Calculated properties

orthorhombic MgNb2O5 [Cmcm]; HSE06; crystal density 4.879 g/cm3; average nearest-neighbor distance 1.959 Å; cell length a 3.714 Å; lattice parameter b 10.88 Å; c-axis lattice parameter 9.778 Å; ⟨dNN⟩ (Nb site, 6-fold coordination) 2.122 Å
tetragonal Ir2Cu2Al3 [I4mm]; r2SCAN; crystal density 10.74 g/cm3; average nearest-neighbor distance 2.531 Å; cell length a 2.991 Å; c-axis lattice parameter 20.47 Å; ⟨dNN⟩ (Ir site, 8-fold coordination) 2.592 Å
monoclinic Ta5Au7 [C2/m]; r2SCAN; crystal density 18.27 g/cm3; average nearest-neighbor distance 2.858 Å; cell length a 9.172 Å; lattice parameter b 4.112 Å; c-axis lattice parameter 11.64 Å; lattice angle β of the conventional cell 109.0 deg
Pt7Pb [Fm-3m], -2% biaxial strain in the (110) plane; r2SCAN; crystal density 20.21 g/cm3; average nearest-neighbor distance 2.786 Å; shortest Pt nearest-neighbour distance 2.786 Å; maximum first-shell Pt–neighbour separation r_max 2.943 Å; εzz (z normal to the (110) plane) 3.534 %
monoclinic Mg3Si2GeP6 [C2]; r2SCAN; crystal density 2.535 g/cm3; average nearest-neighbor distance 2.340 Å; cell length a 13.00 Å; lattice parameter b 5.344 Å; c-axis lattice parameter 7.979 Å; lattice angle β of the conventional cell 113.7 deg
TiSnNbS6 [P-31c]; r2SCAN+rVV10; crystal density 3.943 g/cm3; average nearest-neighbor distance 2.469 Å; cell length a 6.189 Å; c-axis lattice parameter 11.47 Å; ⟨dNN⟩ (Nb site, 6-fold coordination) 2.474 Å
hexagonal UFeSn [P-62m]; PBEsol (remark: doubtful); crystal density 12.45 g/cm3; average nearest-neighbor distance 2.717 Å; cell length a 6.968 Å; c-axis lattice parameter 3.925 Å; ⟨dNN⟩ (Sn site, 6-fold coordination) 2.774 Å
AgSn2InTe4 [Imma], Imma order with 62% unlike pairs; r2SCAN; crystal density 6.792 g/cm3; average nearest-neighbor distance 3.073 Å; cell length a 8.771 Å; lattice parameter b 12.34 Å; c-axis lattice parameter 8.771 Å
orthorhombic TiNiPt2AlGa [Pmm2], Pmm2 order with 100% unlike pairs; r2SCAN; crystal density 11.60 g/cm3; average nearest-neighbor distance 2.575 Å; cell length a 3.815 Å; lattice parameter b 3.947 Å; c-axis lattice parameter 22.57 Å
orthorhombic K4AuH3 [Fmmm]; PBEsol; crystal density 2.887 g/cm3; average nearest-neighbor distance 2.845 Å; cell length a 8.686 Å; lattice parameter b 11.80 Å; c-axis lattice parameter 15.99 Å; ⟨dNN⟩ (K site, 6-fold coordination) 2.971 Å
hexagonal uranous-uranic oxide, started as P-62m; PBEsol; crystal density 8.564 g/cm3; average nearest-neighbor distance 2.105 Å; cell length a 6.761 Å; c-axis lattice parameter 4.124 Å; minimum distance from U to any other atom 2.063 Å; vs measured: U3O8 (Amm2): density 8390 kg/m³, or 8.39 g/cm³
cubic lithium hexahydridoplatinate(IV) [Fm-3m], +2% uniaxial strain along [110]; HSE06; crystal density 4.770 g/cm3; average nearest-neighbor distance 1.790 Å; shortest H nearest-neighbour distance 1.630 Å; maximum first-shell H–neighbour separation r_max 1.630 Å; average lateral strain -0.371 %